First-principles data

Compound & System & Theory & Remark & Backward barrier from the surface-bound products [eV] \\
\hline
α-cristobalite SiO₂(101) slab terminated with F at an areal density of 4.9 nm⁻² & etch step (*O)SiF3 + HF(g) + NH3(g) → *OH + NH3(g) + SiF4(g) (HF breaking the last Si-O back bond, with NH3 as the proton's relay; once the site has reacted with 2 HF), simulation box with 1.63 nm² in-plane area & r²SCAN+rVV10 & this method missed its lab check on barriers; a barrierless path may exist; a higher saddle may lie on the way; the saddle covers only a later part of the step; the saddle covers only part of the step & 0.05 \\